Simulation summary

GaP:Zn (F-43m, [Zn] = 1.5×10²¹ cm⁻³, 6.25% of the Ga sublattice), periodically repeated neutral dopants, lattice constants fixed at the undoped r2SCAN values, no SOC by LAK on r²SCAN geometries (remark: not checked against measurements) -> Fermi level depth below the valence band maximum (undoped host, rigid-band approximation, same hole concentration) 0.324 eV, rigid-band DOS at E_F of the host at the same p-type carrier concentration 7.6e+21 per eV per cm³
bare Ni(111), surface Ni atom (bonded to 9 Ni, and to S of the adsorbate; 0.1 Å above the adsorbate-free surface's top heavy atom; one of 2 alike) beside reacted EtSH (split into C2H5S (on Ni) and H (on Ni)), coverage 1.20 per nm² by r²SCAN ΔSCF on r²SCAN+rVV10 geometries (remark: its lab check passed, but had no case like this; its calibration, in a metal, may not carry over; other products may be lower; about the mean of a spin-split line) -> Ni 2p3/2 binding energy (referenced to the Fermi level, calibrated to one measured line) 852.10 eV
a-InGaZnO4 obtained at a quenching rate of 3 K ps⁻¹, O atom (neighbours Ga at 1.80 Å (which has 4 O), Zn at 1.94 Å (4 O), Zn at 1.99 Å (5 O); 3.3 Å from the defect) at an O vacancy (charge 0; the missing O was bonded to 2 In, 1 Ga and 1 Zn; nearest metals Ga at 1.5 Å, Zn at 1.8 Å, In at 2.0 Å, In at 2.5 Å and Zn at 3.3 Å) by LAK with a full core hole on r²SCAN geometries (remark: such values missed their lab check; a learned potential made the glass) -> O K-edge onset energy relative to that of the same atom in the defect-free cell -0.09 eV, E_centroid(with defect) − E_centroid(without defect) for the same atom's O K-edge absorption 0.24 eV
amorphous Ga-Zn oxide (Ga:Zn = 1:1), Zn atom (bonded to 4 O; 3.70 Å from the defect) at interstitial H (charge +1; as a hydroxyl; nearest metals Zn at 2.3 Å, Zn at 2.3 Å, Ga at 2.4 Å, Zn at 2.5 Å and Ga at 3.0 Å) by HSE06 on r²SCAN geometries (remark: such values missed their lab check; a learned potential made the glass) -> ⁶⁷Zn quadrupole coupling constant (C_Q) 22.9 MHz
beta-Ga2O3 (C2/m), Au on Ga's site, octahedral Ga site, neutral, averaged over directions by PBEsol (partly with r²SCAN force constants) + T-matrix and Boltzmann transport (remark: the same calculation in r2SCAN missed its lab check) -> number density of defects degrading the 300 K lattice thermal conductivity by 10% 3.8e+19 cm⁻³, number density of defects degrading the 300 K lattice thermal conductivity by 50% 6.1e+20 cm⁻³
H_ad–Zr_Mo complex, free-standing 2H-phase MoTe2 single layer by hybrid DFT (HSE06) (remark: the same atoms are lower as another defect; the spin is unsure; such sites, shapes and spins missed their lab check) -> total spin magnetisation (q = +1) 2 μ_B
amorphous In-Zn-O with In:Zn = 1:5, O atom (neighbours Zn at 1.91 Å (which has 4 O), Zn at 1.97 Å (4 O), Zn at 2.02 Å (4 O), In at 2.25 Å (6 O)), pristine, quenched model 1, 1 eV broadening, energies calibrated against the measured ZnO peak by LAK with a full core hole on r²SCAN geometries (remark: not checked against measurements; a learned potential made the glass) -> O K-edge XAS peak cross-section (1st of 2 peaks) 1.10 Mb, absolute height of the 2nd of 2 peaks in the oxygen K-edge absorption spectrum 0.57 Mb
TiSi2 (No. 70), freestanding (010) thin film (t = 1.24 nm), 18-atomic-layer slab, a shortest and c longest, Si termination on both sides, each cut 0.72 Å above the next Ti plane, ordered N overlayer adsorbed on the top side at a coverage of 4.9 atoms nm⁻², T = 300 K, I ∥ [100] by PBEsol on rescaled r²SCAN geometries (remark: not checked against measurements; partly reconstructed from the ideal cut) -> Sharvin conductance per unit width 6.93 G₀/nm, area-specific ballistic conductance G_bal/A 0.437 ×10¹⁵ S/m², area-normalized ballistic conductance relative to bulk 0.650, σ/σ_bulk in the constant relaxation time approximation with τ = τ_bulk 0.432, ballistic conductance ratio G/G_clean (same crystallographic direction) 0.740
clean strained Si(001)-(2×1), ε_∥ = +1.5%, neutral Ga atom on Si's site, in-plane supercell area 2.44 nm² by r²SCAN+rVV10 (remark: a bare dimer is flat rather than buckled in some state; on this stretched face a flat dimer may be lower) -> average Ga–host bond length in the topmost atomic layer 2.39 angstrom, average bond distance ⟨r⟩ to the surrounding host atoms for Ga in the second atomic plane 2.42 angstrom, ⟨d(Ga–host)⟩, layer 3, between dimer rows 2.42 angstrom, mean gallium–host bond length in the third atomic layer under a dimer row 2.58 angstrom, mean Ga–host bond distance at a fourth-layer site between the dimer rows 2.42 angstrom, d̄(Ga–host), fourth layer, under-row site 2.45 angstrom
amorphous In-Ga-Zn oxide (In:Ga:Zn = 1:3:6), O atom (bonded to 4 Zn; 2.45 Å from the defect) at interstitial H (charge -1; as a hydroxyl; nearest metals Zn at 2.4 Å, Zn at 2.4 Å, Ga at 2.6 Å, In at 2.7 Å and Ga at 3.0 Å) by DFT (r2SCAN) (remark: such values missed their lab check; a learned potential made the glass; metals trap two of the electrons, and in HSE06 such forms are almost never as stable as charge +1; includes a lasting rearrangement of the glass; the sign means little, as η is near 1) -> ¹⁷O quadrupole coupling constant (C_Q) -3.32 MHz, electric-field-gradient (EFG) asymmetry η 0.93
wet chemical oxidation of the Si-Si bond of SiHF2-SiH3 (Si cluster model) with aqueous H2SO5, 3 extra explicit H2O, preassociated etchant at 1 mol/L, multistep oxidation by PBE0-D3(BJ)/SMD//B3LYP-D4 (remark: this method missed its lab check) -> free energy of activation ΔG_act (25 °C, max. rise from reactants or any prior minimum) 58.6 kJ/mol, common logarithm of the transition-state theory (TST) rate per bond per second with 1 molar pre-associated etchant at 25 °C 2.5
PdCu (No. 221), (100) face, relaxed 1×1 slab, thickness 17.9 Å, interlayer spacing at the cut 1.49 Å, one side Cu-terminated and the other Pd-terminated by DFT (r2SCAN) -> work function (on the side cut with Cu outermost) 4.60 eV, work function (on the side cut with Pd outermost) 4.70 eV
bare wurtzite ZnO(10-10), etch step CH2F2(g) → CH2F (on 1 O and 1 Zn) + F (on 1 Zn), with the surface's Zn-O formed, and Zn-O parted (CH2F2 breaking its C-F bond), 1.34 nm² cell by HSE06-D3(BJ)//r²SCAN+rVV10 (remark: not checked against measurements) -> adsorption energy E_ads before reaction (negative = exothermic) -0.56 eV, reaction energy ΔE_r (product relative to isolated reactants) -1.48 eV
hexagonal 2H-WSe2 (P63/mmc) with Se sites 1% occupied by F (3.2×10²⁰ dopants/cm³), bulk layered material, dopants in the neutral charge state, periodically repeated, pristine-host r2SCAN+rVV10 cell, Cs (m) point symmetry at the dopant site, without SOC by r²SCAN on r²SCAN+rVV10 geometries (remark: not checked against measurements; another form is close in energy, and other methods may prefer it) -> electron–dopant scattering potential (rms matrix element × cell volume) for states 0.76 Å⁻¹ apart and 0.01 eV from the band edge 40 eV Å³
(2×1)-reconstructed Si(001) slab with the remaining surface sites capped by H atoms, reaction In(CH3)3(g) → In(CH3)2* + CH3* (dissociative adsorption) at the two atoms of one dimer (bare Si and bare Si), A_cell = 2.36 nm² by HSE06-D3(BJ)//r²SCAN+rVV10 (remark: its k-points omit Γ, so the gap may be too wide) -> calculated HOMO–LUMO gap of the thin slab before reaction (including surface states) 1.56 eV, highest occupied orbital energy E_HOMO of the unreacted slab (vacuum level at zero) -5.34 eV, slab LUMO energy relative to vacuum before the reaction step -3.78 eV, calculated thin-slab band gap including surface states with the products adsorbed 2.40 eV
bare Al(111) slab, N atom (bonded to 2 C and Si) of intact adsorbed SiMe2(NMe2)2, adsorbed at a surface density of 0.91 × 10¹⁴ per cm² by PBEsol ΔSCF on r²SCAN+rVV10 geometries (remark: its lab check passed, but had no case like this; the hole is probably overscreened in this small cell; a charge-transfer final state, so the main line may lie higher) -> N 1s binding energy (referenced to the Fermi level, calibrated to one measured line) 400.29 eV